PET-OMat-S (machine-learned potential) predicts that Zn incorporated on the Ag sublattice (site 2 of 2) in orthorhombic Ag3In in Cmmm (under +0.5% of biaxial strain in the (110) plane, 1 in 24) has a substitution energy of 0.15 eV.

r2SCAN meta-GGA gives S incorporated on the As sublattice in monoclinic Al3N2As in Cm (1 in 5) (remark: doubtful: it includes the strain energy of another functional's geometry) a substitution energy of -1.39 eV.

r2SCAN meta-GGA predicts that Cd incorporated on the Sr sublattice in calcite-type SrCO3 in R-3c (1 in 8) has a substitution energy of 4.77 eV.

SevenNet-0 (machine-learned potential) gives Mn incorporated on the Co sublattice in monoclinic CoNi3Si4 in Pm (under +2% of biaxial strain in the (100) plane (on the ordered crystal's own axes), 1 in 4) a substitution energy of 0.55 eV.

DFT (PBE) predicts that Pt incorporated on the Ni sublattice in hexagonal NiCu in P-6m2 (1 in 18) has a substitution energy of -0.46 eV.

DFT (PBEsol) predicts that Ga incorporated on the Ge sublattice in A15 V3Ge (1 in 8) has a substitution energy of 0.78 eV.

TPSS gives Ge substituting for Al in ScAlN2 in R-3m (1 in 7) (remark: doubtful: it includes the strain energy of another functional's geometry) a substitution energy of 3.79 eV.

DFT (PBEsol) predicts that Sb incorporated on the Se sublattice in rhombohedral Cd2SSe in R3m (1 in 7) (remark: doubtful: it includes the strain energy of another functional's geometry) has a substitution energy of 2.35 eV.

DFT (PBE) gives Ni substituting for Si in CoSi2 in I4/mmm (under -0.8% of biaxial strain in the (001) plane, 1 in 16) (remark: doubtful: it includes the strain energy of another functional's geometry) a substitution energy of 0.82 eV.

MACE-MPA-0 (machine-learned potential) predicts that P incorporated on the S sublattice (site 5 of 5) in trigonal Zn6S5Se in P3m1 (1 in 20) has a substitution energy of 1.55 eV.

r2SCAN meta-GGA gives P incorporated on the C sublattice in tetragonal Si3C2Ge in I-4m2 (1 in 10) (remark: doubtful: it includes the strain energy of another functional's geometry) a substitution energy of 0.57 eV.

r2SCAN meta-GGA gives Cl incorporated on the C sublattice (site 2 of 2) in hexagonal Nb6AlSiC4 in P-6m2 (1 in 16) a substitution energy of 2.78 eV.

DFT (PBEsol) predicts that Sb incorporated on the Ge sublattice in wurtzite SiGe (1 in 18) has a substitution energy of 0.96 eV.

PBE+D3(BJ) gives In incorporated on the Al sublattice in CuPt-ordered GaAlAs2 (1 in 7) (remark: doubtful: it includes the strain energy of another functional's geometry) a substitution energy of 0.57 eV.

rev-vdW-DF2 gives Hf substituting for Ti in ZrTiSe3Te in Pm (1 in 4) a substitution energy of -0.57 eV.

DFT (PBEsol) gives Hf incorporated on the Ti sublattice in monoclinic ThTi2O6 in C2/c (1 in 8) (remark: doubtful: the cell isn't fully relaxed) a substitution energy of -0.64 eV.

AM05 gives Nb incorporated on the Ti sublattice in cubic perovskite SrTiO3 (1 in 8) (remark: doubtful: it includes the strain energy of another functional's geometry) a substitution energy of 1.03 eV.

SevenNet-0 (machine-learned potential) predicts that P incorporated on the O sublattice (next to 2 Ir and 1 Ru) in orthorhombic RuIrO4 in Cmmm (under -1.5% of biaxial strain in the (100) plane ({110} on the underlying tetragonal axes), 1 in 16) has a substitution energy of 3.24 eV.

r2SCAN meta-GGA predicts that Ti incorporated on the Bi sublattice in rhombohedral Li2NbBiO6 in R3 (1 in 4) (remark: doubtful: it includes the strain energy of another functional's geometry) has a substitution energy of -5.92 eV.

PBE+D3(BJ) gives O incorporated on the S sublattice (site 3 of 3) in monoclinic HfZrSe3S3 in Pm (1 in 12) (remark: doubtful) a substitution energy of -1.12 eV.

r2SCAN meta-GGA predicts that Ge incorporated on the Sb sublattice in tetragonal KCdSb in P4/nmm (1 in 8) has a substitution energy of 1.25 eV.

DFT (PBE) gives O substituting for N (site 1 of 6) in InGa5N6 in Cm (1 in 18) a substitution energy of -1.61 eV.

DFT (PBEsol) gives Ti incorporated on the In sublattice in monoclinic Ag3In2BiO6 in C2/m (1 in 6) a substitution energy of -3.10 eV.

r2SCAN meta-GGA gives a substitutional Zn dopant in cubic Cu in Fm-3m (1 in 27) a substitution energy of -0.18 eV.

PET-OMat-S (machine-learned potential) predicts that Se substituting for S in BaNa2S2 in P-3m1 (1 in 12) has a substitution energy of 0.09 eV.

r2SCAN meta-GGA gives Bi incorporated on the Zn sublattice (next to 4 S) in tetragonal Zn5S3Se2 in I-4m2 (1 in 25) a substitution energy of 3.56 eV.

DFT (PBEsol) predicts that Cu incorporated on the Zn sublattice in B1 ZnO (1 in 16) (remark: doubtful) has a substitution energy of 2.05 eV.

optB88-vdW gives Pb incorporated on the Zr sublattice (site 3 of 3) in monoclinic Zr2TiN3 in P2/m (1 in 8) (remark: doubtful: it includes the strain energy of another functional's geometry) a substitution energy of 6.88 eV.

PET-OMAD-S (machine-learned potential) gives Ga substituting for Si in FeSi-type RuSi in P213 (1 in 16) a substitution energy of 0.86 eV.

PBEsol+D3 gives In incorporated on the Cd sublattice in hawleyite (CdS) (1 in 16) (remark: doubtful: it includes the strain energy of another functional's geometry) a substitution energy of 0.72 eV.

r2SCAN meta-GGA gives N substituting for O (next to 3 Mg and 3 Zn) in Mg2ZnO3 in P-3m1 (under +3% of biaxial strain in the (0001) plane ({111} on the underlying cubic axes), 1 in 12) (remark: doubtful: it includes the strain energy of another functional's geometry) a substitution energy of 5.35 eV.

DFT (PBE) gives O substituting for C (next to 2 Hf and 4 Ta) in HfTa3C4 in Pm-3m (1 in 16) (remark: doubtful) a substitution energy of -2.73 eV.